Computed values

Crystal  Symmetry  System  Functional  Lattice constant a [Å]  Lattice constant c [Å]  Mean distance from the doped site to its 9 nearest neighbours [Å]  Change in volume per atom [%]
Pd3Ni3GeSi2  P31m  Ga substituting for Si, 1 in 6  PBEsol  6.147  3.494  2.531  0.715